First-principles data

| compound | space group | method | remark | result |
|---|---|---|---|---|
| ScAgS2O8 | C2/m | r²SCAN | - | calculated minimum direct energy gap 3.543 eV |
| InCuPdTi | F-43m | PET-OMat-S (machine-learned potential) | - | bulk modulus K 127 GPa |
| Sr2MoCdO6 | Fm-3m | r²SCAN | doubtful | directional harmonic mean hole mass ⟨1/mh*⟩⁻¹ 0.629 mₑ |
| Al3PtNi4 | P4/mmm | r²SCAN | - | electronic DOS in a window of about ±0.2 eV centered on the Fermi energy 0.423 states/eV per atom |
| PbHfMg2 | P4/mmm | HSE | - | heat of formation -0.03 eV per atom |
| AlScYLaO6 | R3 | r²SCAN | doubtful | electron effective mass m* 1.37 mₑ |
| C2N4O4S3 | C2/c | r²SCAN | doubtful: it includes the strain energy of another functional's geometry | heat of formation 0.20 eV per atom |
| Cr5Ta3 | P4/mmm | BEEF-vdW | - | heat of formation 0.01 eV per atom |
| Hg4SSe2Te | I-42m | rSCAN | doubtful: it includes the strain energy of another functional's geometry | heat of formation -0.22 eV per atom |
| Hg3Ir2Sc3 | P-62m | r²SCAN | - | electronic DOS in a window of about ±0.2 eV centered on the Fermi energy 0.581 states/eV per atom; G_VRH 43.28 GPa; aggregate Young's modulus Y (VRH) 115.0 GPa; single-crystal elastic constant C11 173.3 GPa; single-crystal elastic constant C12 100.4 GPa; single-crystal elastic constant C13 71.68 GPa |
| Fe5Si | P-3m1 | PET-OMat-S (machine-learned potential) | without LO-TO splitting | highest optical phonon frequency at Γ 337 cm^-1 |
| RhTlSe2 | R-3m | r²SCAN | - | single-crystal elastic constant C13 43.85 GPa; single-crystal elastic constant C33 65.26 GPa; single-crystal elastic constant C44 19.92 GPa; νH 0.332; speed of sound (longitudinal, polycrystalline) 3.271 km/s; transverse acoustic velocity vT in polycrystalline form 1.639 km/s |